CaF6Si [No. 148] | HSE06 | theoretical minimum direct energy gap 9.776 eV
Cs2PbHgCl6 [Fm-3m], -3.6% uniaxial strain along [111], other dimensions held | r2SCAN | theoretical minimum direct energy gap 2.518 eV